Simulation summary

Ta [Im-3m, #229], under a constant hydrostatic tension of 2 GPa, in shear on (112) along [-1-11], other stresses relaxed, stress and strain counted from the hydrostatic state by r²SCAN => length of the most stretched Ta–Ta bond at 0% shear strain 3.314 Å, length of the most stretched Ta–Ta bond at 1.4% shear strain 3.339 Å, length of the most stretched Ta–Ta bond at 3.5% shear strain 3.376 Å, length of the most stretched Ta–Ta bond at 7% shear strain 3.438 Å, length of the most stretched Ta–Ta bond at 10.5% shear strain 3.501 Å, length of the most stretched Ta–Ta bond at 14% shear strain 3.555 Å